DFT results

Crystal	Space group	Case	Method	Computed band gap [eV]
YPdNiIn	-	(110) film, about 9 Å thick, with Tl for the outermost In	HSE06	0.00
ZrAuGa	P-6m2, No. 187	(11-20) surface plane, 4.3 Å film	r2SCAN+SOC	0.00
Ti3Ni3GeSi2	P-62m	(10-10) surface, 15.8 Å film	HSE06	0.00
Nb2Pt2S4TeSe3	P1, No. 1	-	LDA	0.00
Ag2SbAsSe2	Pmn21, No. 31	-	LDA	0.00
KGdTe2	R-3m, No. 166	-	HSE06	1.63
LuScO3	Pnma, No. 62	(100) surface plane, 8.4 Å film	HSE06	4.45
SrMg5In6	Cmmm, No. 65	(010) surface plane, 14.2 Å film	LDA	0.00